When a defect pair of a S-on-N substitution and a Li-on-Ga substitution in GaN (charge +1, spin 1, about Cs symmetry, nucleus: Ga with 4 N at 1.94 to 1.95 Å, 3.53 Å from the atom with the most spin, mean of 2 alike) is calculated with HSE06 hybrid DFT, the ∫(ρ↑ − ρ↓) dV over the atom's Voronoi cell is -0.002 electrons, the s-orbital spin population in the atom's PAW sphere is -0.001 electrons and the net p-electron spin within the atom's projector augmented-wave sphere is -0.001 electrons.
We ran r2SCAN+rVV10 on the etch step (*N)(*O)2Si(OH) + H2O(g) → (*O)2Si(OH)2 + *NH (H2O breaking the Si-N back bond, with a neighbouring group of the surface as the proton's relay) on a-Si₂N₂O (1.7 NH₂ nm⁻², 3.4 OH nm⁻², 3.4 NH nm⁻²) (at the Si that starts bonded to O at 1.62, O at 1.63, O at 1.63 and N at 1.71 Å, whose 1.71 Å bond breaks, 1.18 nm² cell) (remark: not checked against measurements; its edge-sharing tetrahedra may be unusually reactive; one patch of a glass that a learned potential made; one site of one small amorphous model; the surface is metastable, as it has a lower form) and found that its reaction energy from separated reactants to product is -0.44 eV.
We ran BEEF-vdW on rev-vdW-DF2 geometries on an ordered monolayer of the phosphonic acid C6H2F5O3P (R-PO(OH)2 → RPO3H* + ½ H2, R = pentafluorophenyl) on pristine Ag(111) (3.47 molecules per nm², 2 per cell) (remark: this kind of calculation missed its lab check; such changes were mostly too negative) and found that its Φ_coated − Φ_uncoated is 1.29 eV.
We ran HSE06 on r2SCAN geometries on a Ga atom (bonded to 4 O; 2.98 Å from the defect) at an O vacancy with one H 2.1 Å away (charge -1; as H on metal; the missing O was bonded to 2 In, 1 Ga and 1 Zn; the metals nearest to the vacant site are In at 1.3 Å, In at 2.1 Å, Ga at 2.3 Å, Zn at 2.7 Å and Ga at 3.4 Å) in amorphous InGaZnO4 (cooled at 3 K/ps) (remark: such values missed their lab check; a learned potential made the glass; metals trap two of the electrons, and in HSE06 such forms are almost never as stable as charge +1) and found that its ⁷¹Ga NMR quadrupolar coupling parameter C_Q is -23.0 MHz.
We ran G0W0@ωB97X-D3(BJ)//ωB97X-D3(BJ) on gaseous MoCp2H (name: bis(cyclopentadienyl)hydridomolybdenum) (remark: not checked against measurements) and found that its BE of occupied level 13 (levels counted from the highest, degeneracies grouped) is 17.5 eV, its BE of occupied level 14 (levels counted from the highest, degeneracies grouped) is 17.9 eV, its BE of occupied level 15 (levels counted from the highest, degeneracies grouped) is 22.5 eV and its BE of occupied level 16 (levels counted from the highest, degeneracies grouped) is 26.8 eV.
We ran r2SCAN-D4/SMD//B3LYP-D4 on aqueous Si–N cleavage in a silicon nitride cluster model (ring Si(NH₂)₂NH(SiH₂NH)₃, site Si(NH₂)₂-NH, etching species OH⁻) (3 further explicit waters, etchant at 1 mol/L, associative path) (remark: this method missed its lab check) and found that its relative Gibbs energy of the pre-reactive complex (25 °C, separated reactants as zero) is 23.7 kJ mol⁻¹, its free energy of the Si–O bond-forming transition state TS1 relative to the isolated reactants at 25 °C is 58.8 kJ mol⁻¹, its free energy of the adduct intermediate relative to the isolated reactants at 25 °C is 26.9 kJ mol⁻¹, its Gibbs energy of the Si–N cleavage/H-transfer transition state TS2 at 25 °C relative to the reactants at infinite separation is 62.7 kJ mol⁻¹ and its ΔG of the product complex vs. separated reactants (25 °C) is -30.6 kJ mol⁻¹.
We ran PBEsol on HSE06 geometries on a defect pair of a Na-on-Sr substitution and a Na-on-Sr substitution in antiferrodistortive O₃SrTi (charge -1, spin 1/2, about C1 symmetry, nucleus: O with 2 Ti at 1.90 to 1.98 Å and 2 Sr at 2.69 to 2.73 Å, 2.72 Å from the atom with the most spin, mean of 2 alike) (remark: this charge is never the stable one; some of the distortion may be the host's own; the sign means little, as η is near 1) and found that its ¹⁷O quadrupole coupling constant is -1.10 MHz.
When an I atom (bonded to Hf of the surface; accepting an H bond from O) of reacted SiI4 (split into I3Si (on O) and I (on Hf)) on a-HfO₂ functionalized with OH at 6.7 groups/nm² (coverage 0.84 per nm²) is calculated with r2SCAN on r2SCAN+rVV10 geometries (remark: one small patch, and a learned potential made the glass; other products may be lower), the initial-state Bader charge of I (no core hole) is -0.69 e, the Q_Bader of I (final state, incl. core-hole charge) is 0.03 e and the ΔN_Bader of the adsorbate (core-hole state minus ground state, overestimates charge transfer) is 0.19.
When a defect pair of a S-on-P substitution and antisite P on the In sublattice in InP (charge +1, atom: P with 3 P at 2.25 Å, part of the defect) is calculated with r2SCAN meta-GGA, the ground-state partial charge on phosphorus from Bader analysis is 0.10 e and the shift in the QTAIM atomic charge of P from its value in the defect-free crystal is 0.92 e.
When the protolytic cleavage of a ligand from WF₆ by CH₃C(O)OH yielding W(CH₃C(O)O)F₅ and HF in the gas phase is calculated with ωB97X-D3(BJ), the newly formed W–O bond distance in product 1 is 1.84 angstrom, the Mayer bond order (MBO) of the newly formed W–O bond in the first product is 1.23, the Hirshfeld atomic charge of tungsten in product 1 is 0.96 e, the length of the newly formed H–F bond in the second product is 0.93 angstrom and the BO_Mayer(H–F) of the new bond in product 2 is 0.97.
We ran DD-r2SCAN on a defect pair of an Al-on-Zn substitution and an Ag-on-Zn substitution in OZn (in its lowest form at each charge) (remark: not checked against measurements) and found that its defect relaxation volume for q = 0 is 3.8 Å³, its dE_f/dε for biaxial strain in the (001) plane, tension positive, q = 0 is -46 meV/%, its lowest slope of formation energy vs. tensile strain among defect orientations, uniaxial stress along [100], charge 0 is -24 meV/% and its dE_f/dε for uniaxial stress ∥ [100] (ε > 0 in tension, q = 0, max. over orientations) is -6 meV/%.
When an O atom (bonded to 3 In; 3.27 Å from the defect) at an O vacancy (charge +2; the missing O was bonded to 2 In and 2 Zn; nearest metals Zn at 2.2 Å, In at 2.3 Å, In at 2.5 Å, Zn at 2.5 Å and In at 3.4 Å) in amorphous 10:1:1 indium-gallium-zinc oxide is calculated with LAK on r2SCAN geometries (remark: such values missed their lab check; a learned potential made the glass), the ¹⁷O QCC (C_Q) is 4.29 MHz.
We ran r2SCAN+rVV10 on a 2-atom Fe cluster on a free monolayer of MoS2, with one top S in 16 missing (unreacted with the surface) (remark: this method missed its lab check; only one of the forms has an atom in the vacancy; its magnetic state differs between methods) and found that its relative energy of the upright or heaped isomer with respect to the flat-lying isomer is 2.16 eV.
When gaseous AsCl2(OEt) (name: dichloro(ethoxy)arsine) is calculated with G0W0@ωB97X-D3(BJ)//ωB97X-D3(BJ), the BE of occupied level 1 (levels counted from the highest, degeneracies grouped) is 10.7 eV, the BE of occupied level 2 (levels counted from the highest, degeneracies grouped) is 11.3 eV, the BE of occupied level 3 (levels counted from the highest, degeneracies grouped) is 11.5 eV, the BE of occupied level 4 (levels counted from the highest, degeneracies grouped) is 11.8 eV, the BE of occupied level 5 (levels counted from the highest, degeneracies grouped) is 11.8 eV and the BE of occupied level 6 (levels counted from the highest, degeneracies grouped) is 12.6 eV.
We ran B3LYP-D4/C-PCM with no outer waters on aqueous [Sr(SO4)(OH)(H2O)5]⁻ (capped trigonal prismatic, singlet, ligand bound by 1 sulfuryl O; ligand, in any protonation state: sulfate) and found that its r(O–H) for the most positive H is 0.970 angstrom, its E_ZPE is 388.2 kJ mol⁻¹ and its coordination number of Sr is 7.
We ran rev-vdW-DF2 on the band of the bend of CH bonded to two C and Co (mixed with the C-C stretch of CH bonded to two C and Co; the 4th highest in wavenumber of 6 such; 2 modes per cell) at the reacting site after the step CoCp(CO)2 → Co(C5H5)(CO)* + CO* on bare Ir(111) (1.0 nm² cell) (remark: such values missed their lab check in r2SCAN+rVV10; the product may have lower forms) and found that its intensity-weighted centroid of the harmonic frequencies is 989 1/cm.
We ran HSE06 ΔSCF on r2SCAN+rVV10 geometries on a C atom (bonded to 3 H and N; the higher in binding energy of 2 such) of intact adsorbed SiMe3(NMe2) on bare 4H-SiC(11-20) (coverage 0.93 per nm²) (remark: its lab check passed, but had no case like this; at best metastable, as a reacted form is lower) and found that its binding energy E_b of the carbon 1s level with respect to the vacuum level of the surface without adsorbates (calibrated to one measured line) is 291.33 eV and its C 1s relative binding energy (substrate line set to zero) is 3.44 eV.
We ran r2SCAN+rVV10 on one triplet O2 molecule in Al₃O₃N glass (at one cell's bottleneck, centred 1.4 Å from the nearest atom of the undisturbed glass, closest contact O to Al 2.03 Å) (remark: not checked against measurements; a learned potential made the glass; bonds of the glass change; the search can miss sites where the gas takes an electron or reacts; for the intact gas, which may also react with the glass; the gas reacts beyond the saddle; the gas is partly an ion, which semilocal DFT favours; some of the gas's spin passes to the glass; another electronic state may be lower) and found that its energy barrier for diffusion along the easiest path through the glass (highest point minus lowest-energy site) is 3.08 eV.
When an O atom (bonded to 2 Ga and 2 Zn; 3.23 Å from the defect) at interstitial H (charge -1; as a hydroxyl; nearest metals Zn at 2.4 Å, Zn at 2.4 Å, Zn at 2.4 Å, Zn at 2.7 Å and Ga at 2.9 Å) in a-Ga-Zn-O (cation ratio Ga:Zn = 1:2) is calculated with r2SCAN meta-GGA (remark: such values missed their lab check; a learned potential made the glass; it may ionize in a larger cell; metals trap two of the electrons, and in HSE06 such forms are almost never as stable as charge +1; includes a lasting rearrangement of the glass; the sign means little, as η is near 1), the ¹⁷O QCC (C_Q) is -2.09 MHz and the asymmetry parameter of the nuclear quadrupole interaction is 0.97.
When F on O's site next to La on Al's site in α-Al2O3 [R-3c] (charge +1) is calculated with r2SCAN meta-GGA, the Q_O (Bader, single atom at r = 2.2 Å from the defect centre) is -1.58 e, the avg. Bader charge (3 O sites, 2.3 Å from defect center) is -1.60 e, the Q_Al (Bader, single atom at r = 2.3 Å from the defect centre) is 2.51 e, the Q_Al (Bader, single atom at r = 2.5 Å from the defect centre) is 2.51 e, the Q_O (Bader, single atom at r = 2.6 Å from the defect centre) is -1.67 e and the Q_Al (Bader, single atom at r = 2.9 Å from the defect centre) is 2.51 e.
We ran r2SCAN-D4//ωB97X-D3(BJ) on the homogeneous gas reaction in which Sn(CH₃)₄ and GeH₄ swap ligands to yield SnH(CH₃)₃ and GeH₃CH₃ (remark: not checked against measurements) and found that its enthalpy of reaction at 298 K is -2.8 kJ mol⁻¹.
When an O atom (bonded to 4 Ga at 1.87 to 2.09 Å; 3.3 Å into the β-Ga2O3 from the interface) in a stack of a-SiO₂/(001) β-Ga₂O₃ heterostructure is calculated with HSE06 ΔSCF (remark: atoms' shifts narrowly missed their lab check; one small model of the interface), the O 1s binding energy shift with respect to the average peak position within the β-Ga₂O₃ is 0.38 eV.
We ran r2SCAN+rVV10//rev-vdW-DF2 on the reaction TiCpCl3* + Si* → TiCpCl2* + SiCl* on Si-terminated TiSi(210) (axes b < c < a) (remark: this method puts whole depositions too far uphill) and found that its surface reaction energy ΔE, each adsorbate in its own cell is -0.18 eV.
When the reaction Si-O + HCl → Si-Cl + H-O of one molecule with one Si-O bond in amorphous Al2SiO5 (at one 1.57 Å bond picked for a low transition state, with the attacked Si bonded to 4 O, and the leaving O to 1 Si and 1 Al at an angle of 134° to the bond, in the product) is calculated with r2SCAN+rVV10 (remark: a learned potential made the glass; other bonds change too; the attacked bond doesn't fully break), the Si–O distance for the scissile bond (attacked to departing atom) is 1.74 angstrom, the distance of the molecule's chlorine atom from the attacked silicon atom is 2.22 angstrom, the interatomic distance between the reacting molecule's Cl and the migrating H is 3.58 angstrom and the separation between the departing oxygen and the hydrogen being transferred is 1.00 angstrom.
We ran r2SCAN on HSE06 geometries on Fe on Ge's site in rutile GeO2 [P42/mnm] (charge +1, spin 3/2, about D2h symmetry) and found that its summed spin population Σρ(Fe) is 2.51 electrons, its summed spin population Σρ(Ge) is 0.02 electrons and its summed spin population Σρ(O) is 0.47 electrons.
When a Zn atom (neighbours O at 1.86, 1.87 and 1.95 Å; nearest metal Zn at 2.56 Å; 2.09 Å from the defect) at an O vacancy (charge +2; the missing O was bonded to 1 In and 2 Zn; nearest metals Zn at 2.1 Å, Zn at 2.1 Å, In at 2.5 Å, In at 3.4 Å and Zn at 3.5 Å) in a-In-Zn-O (cation ratio In:Zn = 1:1) is calculated with HSE06 ΔSCF on r2SCAN geometries (remark: not checked against measurements; a learned potential made the glass; without the cell's charged background, about 0.2 eV higher per unit of positive charge), the zinc 2p core-level binding energy minus its mean value in the film without defects is 1.14 eV.
We ran TASK on O_i near the a-Al₂O₃/a-InGaZn₄O₇ interface (0.7 Å into the amorphous Al2O3 from interface 1, bonded to 1 Al + 3 Zn at charge +1, bonded to 1 Al + 1 Ga + 1 Zn at charge -2) (remark: one site in one model; the defect moves or rebonds away from this site; not converged with the cell's size; its depth differs with its charge; the same calculation in HSE06 missed its lab check) and found that its effective U for charge state 0 is -0.25 eV.
We ran harmonic transition-state theory on rev-vdW-DF2 on the reaction Si2Cl6* → 2 SiCl3* on Ni-terminated δ-Ni2Si(100) (axes b < a < c) precovered with 1.9 CH2CHCH2 per nm² (1.05 nm² cell) (remark: this method missed its lab check on clean surfaces' barriers; the barrier may be too high, as the path starts above the reactants' lowest state; the layer rearranges into a higher form than its reference, and a lower one may exist; may be too fast, as any rise to the separated fragments isn't counted) and found that its log10 k_f(200 °C) in s⁻¹ is -2.7, its log10 k_f(300 °C) in s⁻¹ is 0.2, its log10 k_f(400 °C) in s⁻¹ is 2.2 and its log10 γ (reaction probability per gas-phase collision with the surface, no blocking by the layer, 300 °C) is -9.0.
We ran HSE06 on r2SCAN geometries on an O atom (bonded to 4 Zn at 1.96 to 2.08 Å) in a-In-Zn-O (cation ratio In:Zn = 1:5) (defect-free, quenched sample 3) (remark: such values missed their lab check; a learned potential made the glass) and found that its ¹⁷O QCC (C_Q) is -3.34 MHz.
When the band of the bend of OH bonded to Hf (mixed with the bend of OH bonded to Hf and Si; Hf-O stretch of OH bonded to Hf; the lower in wavenumber of 2 such; one mode per cell) at the reacting site after the step Hf-O-H* + SiMe3(NMe2) → Hf-O-SiMe3* + HNMe2 (earlier: HfCl4 binds at O-H and loses Cl as HCl, then H2O replaces the grafted group's Cl with OH, releasing HCl (three times)) on α-cristobalite SiO2(101) with 4.9 single silanols per nm² (1.6 nm² cell) is calculated with r2SCAN+rVV10 (remark: the product may have lower forms; less sure, as it couples to atoms that were held), the weight of the assigned motion in the band is 31 %.
We ran LDA on r2SCAN+rVV10 geometries on a ferroelectric Pca2_1 Hf₀.₅Zr₀.₅O₂(001) film sandwiched between W(110) electrodes under short-circuit conditions (8 cation planes thick, ordered alloy, bcc W strained to fit the film, abrupt single-domain model, polarization counted from cubic fluorite, with 1/2 F added for each outermost cation at its top interface, polarized toward the top interface) (remark: not checked against measurements) and found that its top-contact Schottky barrier for electrons minus that of the stoichiometric contact is 0.12 eV.
When the oxidative addition IrCl₃(g) + Si₂H₆(g) → Ir(SiH₃)₂Cl₃(g) is calculated with ωB97X-D3(BJ) (remark: a species has a lower, rearranged form), the Hirshfeld charge on Ir in the product is 0.18 e.